Relaxed structures from a DFT study of the reaction N-H* + Al(OMe)3 → N-Al(OMe)2* + MeOH (first ligand exchange) on β-Si3N4(0001) with 6.0 NH2 and 6.0 NH per nm²

They can include metastable forms, forms that only their symmetry keeps from distorting, and reference structures, such as a clean host or a free molecule. Many lattices were held, and may come from another functional. Learned potentials proposed many of the starting structures, and made any amorphous part.

A slab (1 Al, 2 C, 50 H, 69 N, 2 O and 45 Si atoms), relaxed in r2SCAN+rVV10 with the first 60 atoms held:
169
Lattice="13.1581 0 0 -6.5791 11.3953 0 0 0 25" pbc="T T F"
H 10.907 0.976 6
H 6.859 1.361 6
H 1.971 1.461 6
H 4.328 4.775 6
H 0.28 5.159 6
H 8.55 5.26 6
H -2.251 8.573 6
H 6.859 8.958 6
H 1.971 9.058 6
H 4.546 1.866 6.36
H -0.657 2.727 6.36
H 9.268 3.005 6.359
H -2.033 5.664 6.36
H 5.922 6.525 6.36
H 2.69 6.803 6.359
H 4.546 9.463 6.36
H -0.657 10.323 6.36
H -3.89 10.602 6.359
N 8.772 0 7.197
Si 10.487 0.212 7.197
Si 7.731 1.378 7.197
Si 1.52 2.207 7.197
N -0.203 2.392 7.197
N 4.609 2.426 7.197
N 8.752 2.779 7.197
N 2.193 3.798 7.197
Si 3.908 4.011 7.197
Si 1.152 5.177 7.197
Si 8.099 6.006 7.197
N -1.97 6.225 7.197
N 6.376 6.19 7.197
N 2.173 6.577 7.197
N -4.386 7.597 7.197
Si -2.672 7.809 7.197
Si 7.731 8.975 7.197
Si 1.52 9.804 7.197
N -0.203 9.989 7.197
N 4.609 10.023 7.197
N -4.406 10.375 7.197
N 4.386 0 8.649
N 10.985 1.02 8.649
N 1.97 1.372 8.649
N 6.782 1.406 8.649
Si 5.059 1.591 8.649
Si -1.152 2.42 8.649
Si 9.251 3.586 8.649
N -2.193 3.798 8.649
N 4.406 4.818 8.649
N 0.203 5.205 8.649
N 8.549 5.171 8.649
Si -1.52 5.39 8.649
Si 5.427 6.218 8.649
Si 2.672 7.384 8.649
N 4.386 7.597 8.649
N -2.173 8.617 8.649
N 1.97 8.969 8.649
N 6.782 9.003 8.649
Si 5.059 9.188 8.649
Si -1.152 10.017 8.649
Si -3.908 11.183 8.649
Si 10.495 0.195 10.1
Si 7.741 1.384 10.089
Si 1.503 2.21 10.106
N -0.224 2.397 10.094
N 4.611 2.414 10.091
N 8.75 2.796 10.1
N 2.192 3.8 10.125
Si 3.912 4.002 10.101
Si 1.157 5.187 10.1
Si 8.088 6.006 10.105
N -1.964 6.212 10.098
N 6.364 6.188 10.095
N 2.187 6.582 10.088
N -4.382 7.597 10.139
Si -2.661 7.802 10.101
Si 7.739 8.987 10.105
Si 1.509 9.801 10.098
N -0.214 9.994 10.094
N 4.628 10.008 10.099
N -4.398 10.389 10.098
N 2.196 11.393 10.122
N 6.782 1.4 11.532
Si 5.064 1.581 11.54
Si -1.184 2.414 11.546
Si 2.677 7.392 11.545
N -2.159 8.613 11.549
N 1.969 8.963 11.536
N 10.98 1.003 11.551
N 1.945 1.384 11.563
Si 9.219 3.596 11.574
N 4.431 4.785 11.56
N 0.208 5.213 11.551
N 8.529 5.182 11.57
Si -1.51 5.384 11.56
Si 5.427 6.2 11.562
N 4.397 7.589 11.647
N 6.809 9.013 11.568
Si 5.085 9.178 11.564
Si -1.13 10.014 11.576
Si -3.917 11.208 11.555
N -2.195 11.394 11.647
N 10.938 3.802 11.659
N -0.196 2.431 12.923
N 4.567 2.433 12.944
N 6.437 6.233 12.945
N -1.999 6.266 12.949
N 2.19 6.495 12.915
N 4.578 10.04 12.948
N -4.392 10.33 12.939
Si 10.483 0.213 13.013
Si 7.72 1.294 12.968
Si 1.486 2.214 13.035
N 8.698 2.704 12.96
Si 3.894 4.011 13.016
Si 1.149 5.143 13.009
Si 8.131 6.025 13.032
Si -2.661 7.839 12.997
Si 7.736 8.977 13.037
Si 1.518 9.773 13.004
N -0.164 10.041 12.965
N 2.198 3.783 13.143
N 2.202 11.364 13.148
N -4.358 7.62 13.212
H 4.211 1.783 13.643
H 9.477 2.621 13.62
H -0.533 3.098 13.617
H -2.441 5.637 13.624
H 2.953 6.433 13.592
H 6.086 6.911 13.623
H 4.106 9.419 13.614
H -3.809 10.573 13.737
N 6.665 1.131 14.397
N 10.885 1.13 14.423
N 4.332 4.908 14.421
N 0.166 5.05 14.419
N 8.706 5.186 14.427
H 1.891 7.941 14.381
N -2.017 8.689 14.441
N 2.128 8.927 14.381
N 6.744 8.907 14.442
N 1.727 1.447 14.545
H 6.004 1.902 14.473
H 8.411 4.227 14.547
H 1.246 0.557 14.611
H 11.856 1.377 14.565
H 5.308 5.125 14.566
H -0.514 5.765 14.619
H 6.02 9.602 14.564
Al -0.93 10.616 14.554
H -1.18 8.189 14.745
H 2.679 1.289 14.859
O 4.189 0.057 15.117
H 7.25 1.144 15.231
H 0.615 4.689 15.25
H -2.681 8.599 15.208
H 1.747 9.341 15.231
H 10.477 0.76 15.273
H 3.877 4.617 15.277
H 8.65 5.705 15.294
H 7.197 8.66 15.31
H -3.983 10.371 15.93
O -0.053 10.067 15.977
C -3.086 10.94 16.232
H -2.458 10.278 16.844
H 3.145 0.364 16.873
C 0.243 10.853 17.093
H 1.274 11.249 17.055
H 6.143 0.321 17.205
H 0.166 10.26 18.013

A slab (1 Al, 2 C, 50 H, 69 N, 2 O and 45 Si atoms), relaxed in r2SCAN+rVV10 with the first 60 atoms held:
169
Lattice="13.1581 0 0 -6.5791 11.3953 0 0 0 25" pbc="T T F"
H 10.907 0.976 6
H 6.859 1.361 6
H 1.971 1.461 6
H 4.328 4.775 6
H 0.28 5.159 6
H 8.55 5.26 6
H -2.251 8.573 6
H 6.859 8.958 6
H 1.971 9.058 6
H 4.546 1.866 6.36
H -0.657 2.727 6.36
H 9.269 3.005 6.359
H -2.033 5.664 6.36
H 5.922 6.525 6.36
H 2.689 6.803 6.359
H 4.546 9.463 6.36
H -0.657 10.323 6.36
H -3.89 10.602 6.359
N 8.772 0 7.197
Si 10.487 0.212 7.197
Si 7.731 1.379 7.197
Si 1.52 2.207 7.197
N -0.203 2.392 7.197
N 4.609 2.426 7.197
N 8.752 2.779 7.197
N 2.193 3.798 7.197
Si 3.908 4.011 7.197
Si 1.152 5.177 7.197
Si 8.099 6.006 7.197
N -1.97 6.225 7.197
N 6.376 6.191 7.197
N 2.173 6.577 7.197
N -4.386 7.597 7.197
Si -2.672 7.809 7.197
Si 7.731 8.975 7.197
Si 1.52 9.804 7.197
N -0.203 9.989 7.197
N 4.609 10.023 7.197
N -4.406 10.375 7.197
N 4.386 0 8.649
N 10.985 1.02 8.649
N 1.97 1.372 8.649
N 6.783 1.406 8.649
Si 5.059 1.591 8.649
Si -1.152 2.42 8.649
Si 9.251 3.586 8.649
N -2.193 3.799 8.649
N 4.406 4.818 8.649
N 0.203 5.205 8.649
N 8.549 5.171 8.649
Si -1.52 5.389 8.649
Si 5.427 6.218 8.649
Si 2.672 7.384 8.649
N 4.386 7.597 8.649
N -2.173 8.617 8.649
N 1.97 8.969 8.649
N 6.782 9.003 8.649
Si 5.059 9.188 8.649
Si -1.152 10.017 8.649
Si -3.908 11.183 8.649
Si 10.488 0.197 10.095
Si 7.737 1.384 10.104
Si 1.504 2.204 10.104
N -0.219 2.391 10.089
N 4.618 2.411 10.096
N 8.754 2.792 10.088
N 2.191 3.795 10.13
Si 3.912 3.993 10.101
Si 1.163 5.188 10.1
Si 8.079 6.007 10.1
N -1.96 6.219 10.094
N 6.355 6.19 10.098
N 2.182 6.589 10.093
N -4.386 7.597 10.134
Si -2.666 7.803 10.096
Si 7.736 8.989 10.101
Si 1.506 9.804 10.097
N -0.222 9.983 10.113
N 4.62 10.011 10.091
N -4.394 10.385 10.099
N 2.192 11.393 10.112
N 10.978 1.005 11.542
Si -1.177 2.405 11.539
Si 9.246 3.601 11.543
Si -1.497 5.376 11.542
N 1.958 8.979 11.541
N 1.946 1.372 11.56
N 6.801 1.408 11.561
Si 5.084 1.583 11.559
N -2.197 3.803 11.623
N 4.401 4.792 11.559
N 0.216 5.22 11.554
N 8.522 5.173 11.554
Si 5.398 6.2 11.555
Si 2.661 7.405 11.555
N 4.383 7.599 11.648
N -2.176 8.603 11.568
N 6.795 9.018 11.556
Si 5.07 9.189 11.557
Si -1.136 10.009 11.603
Si -3.899 11.202 11.555
N -2.183 11.39 11.636
N -0.181 2.424 12.914
N 4.547 2.436 12.931
N 8.776 2.738 12.926
N -2.026 6.231 12.938
N 6.393 6.2 12.946
N 2.166 6.519 12.931
Si -2.743 7.767 12.948
N 4.571 10.062 12.937
N -4.384 10.31 12.937
Si 10.456 0.23 13.005
Si 7.733 1.389 13.04
Si 1.507 2.211 13.016
Si 3.891 4.004 13.022
Si 1.146 5.154 13.016
Si 8.081 5.984 13.015
Si 7.711 8.975 13.022
Si 1.521 9.803 13.007
N -0.188 9.963 13.037
N 2.171 11.393 13.133
N 2.187 3.789 13.18
N 8.73 7.584 13.162
H 9.543 2.673 13.598
H -0.53 3.073 13.618
H -2.478 5.588 13.592
H 2.913 6.496 13.626
H 6.054 6.885 13.622
H 4.101 9.43 13.593
H 4.298 1.792 13.683
H -3.876 10.637 13.756
N 10.867 1.14 14.412
N 4.327 4.902 14.434
N 0.143 5.07 14.423
N 8.675 5.179 14.425
N 6.736 8.923 14.436
N 2.212 8.98 14.365
N 1.932 1.382 14.46
N 6.916 1.627 14.533
H 8.441 4.201 14.545
N -2.231 8.476 14.536
H 11.838 1.331 14.613
H 6.532 2.568 14.559
H 5.306 5.111 14.575
H -0.534 5.806 14.556
H 1.837 8.065 14.575
H 6.012 9.614 14.569
H 1.422 0.547 14.707
Al -0.993 9.948 14.677
H 6.13 1.02 14.759
O -2.008 11.321 15.028
H -1.773 7.733 15.065
H -3.07 8.707 15.065
H 10.333 0.923 15.242
H 2.186 9.55 15.201
H 2.086 1.965 15.269
H 3.888 4.586 15.289
H 0.64 4.866 15.28
H 8.561 5.693 15.289
H 7.151 8.607 15.3
O -0.182 9.429 16.11
C 4.139 0.252 16.327
H 4.213 1.336 16.491
H -3.493 11.365 16.476
H 0.894 11.123 16.697
C 0.63 10.106 17.026
H -1.845 11.149 17.103
H 1.567 9.553 17.2
H 0.132 10.191 18.003

A slab (1 Al, 3 C, 54 H, 69 N, 3 O and 45 Si atoms), relaxed in r2SCAN+rVV10 with the first 60 atoms held:
175
Lattice="13.1581 0 0 -6.5791 11.3953 0 0 0 25" pbc="T T F"
H 10.907 0.976 6
H 6.859 1.361 6
H 1.971 1.461 6
H 4.328 4.775 6
H 0.28 5.159 6
H 8.55 5.26 6
H -2.251 8.573 6
H 6.859 8.958 6
H 1.971 9.058 6
H 4.546 1.866 6.36
H -0.657 2.727 6.36
H 9.269 3.005 6.359
H -2.033 5.664 6.36
H 5.922 6.525 6.36
H 2.689 6.803 6.359
H 4.546 9.463 6.36
H -0.657 10.323 6.36
H -3.89 10.602 6.359
N 8.772 0 7.197
Si 10.487 0.212 7.197
Si 7.731 1.379 7.197
Si 1.52 2.207 7.197
N -0.203 2.392 7.197
N 4.609 2.426 7.197
N 8.752 2.779 7.197
N 2.193 3.798 7.197
Si 3.908 4.011 7.197
Si 1.152 5.177 7.197
Si 8.099 6.006 7.197
N -1.97 6.225 7.197
N 6.376 6.191 7.197
N 2.173 6.577 7.197
N -4.386 7.597 7.197
Si -2.672 7.809 7.197
Si 7.731 8.975 7.197
Si 1.52 9.804 7.197
N -0.203 9.989 7.197
N 4.609 10.023 7.197
N -4.406 10.375 7.197
N 4.386 0 8.649
N 10.985 1.02 8.649
N 1.97 1.372 8.649
N 6.783 1.406 8.649
Si 5.059 1.591 8.649
Si -1.152 2.42 8.649
Si 9.251 3.586 8.649
N -2.193 3.799 8.649
N 4.406 4.818 8.649
N 0.203 5.205 8.649
N 8.549 5.171 8.649
Si -1.52 5.389 8.649
Si 5.427 6.218 8.649
Si 2.672 7.384 8.649
N 4.386 7.597 8.649
N -2.173 8.617 8.649
N 1.97 8.969 8.649
N 6.782 9.003 8.649
Si 5.059 9.188 8.649
Si -1.152 10.017 8.649
Si -3.908 11.183 8.649
N 8.77 0 10.118
Si 10.491 0.203 10.1
Si 7.738 1.393 10.101
Si 1.506 2.207 10.102
N -0.218 2.393 10.094
N 4.616 2.412 10.095
N 8.76 2.793 10.094
N 2.193 3.798 10.131
Si 3.913 3.997 10.101
Si 1.157 5.184 10.101
Si 8.088 6.008 10.101
N -1.962 6.212 10.095
N 6.361 6.191 10.094
N 2.181 6.587 10.089
N -4.384 7.598 10.129
Si -2.663 7.798 10.103
Si 7.74 8.987 10.103
Si 1.505 9.809 10.087
N -0.219 9.986 10.098
N 4.615 10.008 10.103
N -4.397 10.39 10.096
N 10.979 1.014 11.546
Si 2.673 7.389 11.544
N 1.961 8.969 11.537
N 1.957 1.379 11.556
N 6.796 1.42 11.551
Si 5.08 1.59 11.559
Si -1.163 2.409 11.556
Si 9.245 3.602 11.558
N -2.193 3.799 11.649
N 4.408 4.803 11.553
N 0.213 5.219 11.554
N 8.534 5.176 11.554
Si -1.507 5.386 11.557
Si 5.42 6.202 11.555
N -2.165 8.598 11.56
N 6.799 9.008 11.56
Si 5.081 9.184 11.564
Si -1.163 10.002 11.563
Si -3.909 11.201 11.557
N 4.392 0 11.655
N 4.389 7.595 11.657
N -0.159 2.406 12.938
N 4.576 2.46 12.941
N 8.74 2.741 12.942
N 6.423 6.211 12.937
N -2.013 6.252 12.941
N 2.179 6.518 12.932
Si 1.541 9.855 12.949
N 4.579 10.071 12.938
N -4.407 10.329 12.937
Si 10.486 0.247 13.021
Si 7.715 1.378 13.024
Si 1.537 2.206 13.022
Si 3.897 4.023 13.017
Si 1.138 5.155 13.017
Si 8.119 6.003 13.019
Si -2.682 7.823 13.025
Si 7.733 8.963 13.023
N -0.152 10 12.957
N 8.78 0.013 13.119
N 2.192 3.798 13.178
N 8.772 7.593 13.174
H 4.181 1.826 13.637
H 9.491 2.692 13.634
H -0.513 3.055 13.641
H -2.432 5.618 13.623
H 2.957 6.402 13.587
H 6.073 6.88 13.623
H -3.653 10.286 13.626
H -0.464 10.725 13.612
H 4.655 9.568 13.817
H 2.931 8.511 14.209
N 10.869 1.126 14.445
N 6.747 1.231 14.427
N 2.109 1.383 14.427
N 4.323 4.948 14.418
N 0.147 5.101 14.427
N 8.677 5.18 14.43
N -2.265 8.732 14.429
N 2.017 8.923 14.414
H 1.41 8.1 14.454
N 6.769 8.884 14.452
H 1.8 0.431 14.571
H 8.367 4.23 14.582
H 5.308 5.13 14.562
H -0.537 5.833 14.557
H -1.302 8.986 14.593
H 11.841 1.294 14.661
H 6.096 1.961 14.673
H 6.226 9.667 14.792
H 7.239 0.825 15.226
H 7.225 8.426 15.229
H 10.348 0.799 15.255
H 2.056 1.921 15.282
H 3.883 4.629 15.272
H 0.644 4.902 15.286
H 8.65 5.722 15.283
H -2.727 8.452 15.283
O 4.145 9.388 16.136
Al 2.415 9.585 16.207
O 1.903 11.229 16.357
H 2.45 6.74 16.561
H 5.268 7.751 16.726
C 4.932 8.731 17.098
H 8.368 1.648 17.32
H 0.829 6.614 17.278
O 1.615 8.519 17.297
H 5.826 9.324 17.336
C 1.795 7.133 17.361
C 8.626 0.602 17.531
H 9.66 0.586 17.908
H 4.389 8.56 18.038
H 7.969 0.244 18.335
H 2.247 6.836 18.318

A slab (1 Al, 3 C, 54 H, 69 N, 3 O and 45 Si atoms), relaxed in r2SCAN+rVV10 with the first 60 atoms held:
175
Lattice="13.1581 0 0 -6.5791 11.3953 0 0 0 25" pbc="T T F"
H 10.907 0.976 6
H 6.859 1.361 6
H 1.971 1.461 6
H 4.328 4.775 6
H 0.28 5.159 6
H 8.55 5.26 6
H -2.251 8.573 6
H 6.859 8.958 6
H 1.971 9.058 6
H 4.546 1.866 6.36
H -0.657 2.727 6.36
H 9.269 3.005 6.359
H -2.033 5.664 6.36
H 5.922 6.525 6.36
H 2.689 6.803 6.359
H 4.546 9.463 6.36
H -0.657 10.323 6.36
H -3.89 10.602 6.359
N 8.772 0 7.197
Si 10.487 0.212 7.197
Si 7.731 1.379 7.197
Si 1.52 2.207 7.197
N -0.203 2.392 7.197
N 4.609 2.426 7.197
N 8.752 2.779 7.197
N 2.193 3.798 7.197
Si 3.908 4.011 7.197
Si 1.152 5.177 7.197
Si 8.099 6.006 7.197
N -1.97 6.225 7.197
N 6.376 6.191 7.197
N 2.173 6.577 7.197
N -4.386 7.597 7.197
Si -2.672 7.809 7.197
Si 7.731 8.975 7.197
Si 1.52 9.804 7.197
N -0.203 9.989 7.197
N 4.609 10.023 7.197
N -4.406 10.375 7.197
N 4.386 0 8.649
N 10.985 1.02 8.649
N 1.97 1.372 8.649
N 6.783 1.406 8.649
Si 5.059 1.591 8.649
Si -1.152 2.42 8.649
Si 9.251 3.586 8.649
N -2.193 3.799 8.649
N 4.406 4.818 8.649
N 0.203 5.205 8.649
N 8.549 5.171 8.649
Si -1.52 5.389 8.649
Si 5.427 6.218 8.649
Si 2.672 7.384 8.649
N 4.386 7.597 8.649
N -2.173 8.617 8.649
N 1.97 8.969 8.649
N 6.782 9.003 8.649
Si 5.059 9.188 8.649
Si -1.152 10.017 8.649
Si -3.908 11.183 8.649
Si 10.49 0.202 10.099
Si 7.74 1.388 10.102
Si 1.505 2.207 10.101
N -0.217 2.395 10.092
N 4.618 2.411 10.095
N 8.757 2.796 10.096
N 2.193 3.797 10.133
Si 3.913 3.995 10.1
Si 1.159 5.189 10.1
Si 8.086 6.004 10.105
N -1.964 6.212 10.094
N 6.36 6.192 10.097
N 2.181 6.589 10.092
N -4.386 7.597 10.139
Si -2.663 7.799 10.104
Si 7.74 8.986 10.096
Si 1.507 9.802 10.109
N -0.22 9.983 10.096
N 4.618 10.012 10.089
N -4.398 10.387 10.094
N 2.194 11.394 10.124
N 10.997 1.004 11.546
Si 5.406 6.205 11.55
Si 5.065 9.186 11.546
Si -3.901 11.2 11.549
N 1.953 1.37 11.553
N 6.8 1.415 11.554
Si 5.085 1.583 11.554
Si -1.163 2.41 11.552
Si 9.241 3.599 11.564
N 10.961 3.798 11.648
N 4.409 4.797 11.554
N 0.211 5.217 11.552
N 8.526 5.179 11.566
Si -1.508 5.383 11.554
Si 2.658 7.404 11.554
N 4.382 7.598 11.649
N -2.173 8.599 11.563
N 1.949 8.973 11.562
N 6.789 9.018 11.553
Si -1.152 10.001 11.564
N -2.186 11.391 11.646
N -0.152 2.425 12.93
N 4.574 2.447 12.935
N 8.747 2.725 12.945
N -2.033 6.247 12.934
N 6.416 6.22 12.932
N 2.188 6.493 12.922
N -0.152 10.006 12.946
N 4.566 10.052 12.932
N -4.387 10.315 12.932
Si 10.478 0.243 13.015
Si 7.728 1.35 13.022
Si 1.539 2.202 13.016
Si 3.898 4.011 13.012
Si 1.143 5.146 13.012
Si 8.108 6.004 13.032
Si -2.683 7.822 13.026
Si 7.735 8.963 12.989
Si 1.547 9.797 13.06
N 2.195 3.789 13.181
N 8.757 7.6 13.211
N 2.203 11.39 13.154
H 4.066 9.41 13.548
H 4.171 1.815 13.627
H 9.51 2.655 13.624
H -0.491 3.102 13.615
H -2.438 5.608 13.619
H 2.942 6.459 13.609
H -3.613 10.244 13.597
H -0.491 10.684 13.631
H 5.978 6.735 13.687
H 1.715 7.967 14.305
N 10.906 1.148 14.413
N 6.737 1.257 14.43
N 2.109 1.369 14.418
N 4.35 4.893 14.434
N 0.134 5.083 14.411
N 8.648 5.177 14.44
N -2.24 8.72 14.433
N 2.037 8.928 14.441
H 6.266 10.028 14.401
H 1.836 0.404 14.534
H 11.882 1.39 14.521
H -0.526 5.841 14.531
H -1.259 8.943 14.55
N 6.737 9.121 14.463
H 6.086 2.006 14.617
H 8.401 4.207 14.577
H 5.343 4.957 14.62
H 5.451 8.484 15.081
H 10.54 0.683 15.246
H 7.385 9.163 15.25
H 7.229 0.961 15.265
H 2.029 1.889 15.282
H 3.857 4.581 15.262
H 0.632 4.901 15.273
H 8.691 5.701 15.301
H -2.641 8.374 15.295
O 4.651 8.098 15.643
Al 2.997 8.996 15.966
H 6.044 6.667 16.174
H 0.654 7.197 16.536
O 3.504 10.575 16.456
C 5.222 7.225 16.632
H 1.898 6.022 17.007
H 4.448 6.541 16.972
H 5.45 10.456 17.198
C 1.463 7.008 17.259
O 2.427 8.014 17.26
H 5.592 7.801 17.485
C 4.44 10.805 17.477
H 11.095 0.486 17.682
H 1.007 6.913 18.253
H 4.161 10.305 18.416

A slab (1 Al, 2 C, 50 H, 69 N, 2 O and 45 Si atoms), relaxed in r2SCAN+rVV10 with the first 60 atoms held:
169
Lattice="13.1581 0 0 -6.5791 11.3953 0 0 0 25" pbc="T T F"
H 10.907 0.976 6
H 6.859 1.361 6
H 1.971 1.461 6
H 4.328 4.775 6
H 0.28 5.159 6
H 8.55 5.26 6
H -2.251 8.573 6
H 6.859 8.958 6
H 1.971 9.058 6
H 4.546 1.866 6.36
H -0.657 2.727 6.36
H 9.269 3.005 6.359
H -2.033 5.664 6.36
H 5.922 6.525 6.36
H 2.689 6.803 6.359
H 4.546 9.463 6.36
H -0.657 10.323 6.36
H -3.89 10.602 6.359
N 8.772 0 7.197
Si 10.487 0.212 7.197
Si 7.731 1.379 7.197
Si 1.52 2.207 7.197
N -0.203 2.392 7.197
N 4.609 2.426 7.197
N 8.752 2.779 7.197
N 2.193 3.798 7.197
Si 3.908 4.011 7.197
Si 1.152 5.177 7.197
Si 8.099 6.006 7.197
N -1.97 6.225 7.197
N 6.376 6.191 7.197
N 2.173 6.577 7.197
N -4.386 7.597 7.197
Si -2.672 7.809 7.197
Si 7.731 8.975 7.197
Si 1.52 9.804 7.197
N -0.203 9.989 7.197
N 4.609 10.023 7.197
N -4.406 10.375 7.197
N 4.386 0 8.649
N 10.985 1.02 8.649
N 1.97 1.372 8.649
N 6.783 1.406 8.649
Si 5.059 1.591 8.649
Si -1.152 2.42 8.649
Si 9.251 3.586 8.649
N -2.193 3.799 8.649
N 4.406 4.818 8.649
N 0.203 5.205 8.649
N 8.549 5.171 8.649
Si -1.52 5.389 8.649
Si 5.427 6.218 8.649
Si 2.672 7.384 8.649
N 4.386 7.597 8.649
N -2.173 8.617 8.649
N 1.97 8.969 8.649
N 6.782 9.003 8.649
Si 5.059 9.188 8.649
Si -1.152 10.017 8.649
Si -3.908 11.183 8.649
Si 10.492 0.2 10.101
Si 7.738 1.389 10.102
Si 1.505 2.208 10.102
N -0.219 2.393 10.095
N 4.617 2.414 10.095
N 8.76 2.792 10.094
N 2.193 3.799 10.132
Si 3.914 3.999 10.101
Si 1.159 5.189 10.102
Si 8.086 6.006 10.102
N -1.961 6.211 10.095
N 6.361 6.19 10.094
N 2.183 6.589 10.094
N -4.385 7.597 10.131
Si -2.664 7.797 10.101
Si 7.739 8.987 10.1
Si 1.505 9.803 10.102
N -0.219 9.989 10.092
N 4.618 10.01 10.093
N -4.4 10.39 10.094
N 2.193 11.393 10.127
N 4.383 0.003 11.643
N 10.992 1.001 11.554
N 1.95 1.377 11.557
N 6.795 1.422 11.555
Si 5.077 1.588 11.556
Si -1.163 2.406 11.557
Si 9.246 3.601 11.556
N -2.193 3.797 11.646
N 4.411 4.8 11.557
N 0.217 5.222 11.557
N 8.532 5.175 11.555
Si -1.505 5.384 11.556
Si 5.418 6.206 11.555
Si 2.669 7.4 11.553
N 4.388 7.597 11.648
N -2.169 8.601 11.555
N 1.947 8.968 11.557
N 6.797 9.016 11.555
Si 5.078 9.184 11.552
Si -1.167 10.009 11.551
Si -3.913 11.2 11.556
N -0.16 2.415 12.94
N 4.572 2.451 12.943
N 8.75 2.729 12.938
N -2.019 6.249 12.936
N 6.423 6.221 12.937
N 2.191 6.515 12.942
N -0.163 10.029 12.929
N 4.565 10.052 12.932
N -4.403 10.322 12.938
Si 10.475 0.232 13.018
Si 7.722 1.364 13.021
Si 1.534 2.207 13.022
Si 3.901 4.019 13.017
Si 1.146 5.157 13.018
Si 8.118 6.007 13.019
Si -2.68 7.823 13.017
Si 7.727 8.96 13.016
Si 1.529 9.817 13.015
N 8.773 0.001 13.155
N 2.195 3.796 13.183
N -4.386 7.597 13.184
H 4.162 1.818 13.631
H 9.508 2.678 13.621
H -0.509 3.079 13.632
H -2.438 5.616 13.619
H 2.982 6.408 13.584
H 6.086 6.906 13.616
H 4.177 9.411 13.621
H -3.643 10.273 13.619
H -0.497 10.714 13.609
H 1.846 7.96 14.303
N 10.884 1.114 14.439
N 6.753 1.266 14.444
N 2.098 1.377 14.43
N 4.336 4.936 14.42
N 0.144 5.097 14.424
N 8.676 5.174 14.425
N -2.229 8.725 14.421
N 6.719 8.899 14.424
N 1.987 8.964 14.439
H 5.319 5.142 14.543
H -1.245 8.941 14.523
H 1.787 0.424 14.559
H 11.854 1.311 14.636
H 6.098 2.012 14.631
H 8.371 4.219 14.554
H -0.522 5.847 14.555
H 6.084 9.676 14.554
H 10.356 0.834 15.259
H 7.282 0.996 15.267
H 2.02 1.911 15.286
H 3.919 4.599 15.279
H 0.634 4.882 15.283
H 8.612 5.706 15.283
H -2.622 8.381 15.287
H 7.223 8.695 15.278
Al 2.199 9.513 16.097
H 2.253 6.619 16.296
O 2.281 11.156 16.529
C 2.338 7.003 17.324
O 2.343 8.411 17.376
C 9.03 0.307 17.825
H 3.267 6.61 17.752
H 9.942 0.915 17.855
H 1.499 6.607 17.908
H 8.18 0.956 18.067
H 2.526 10.927 18.595
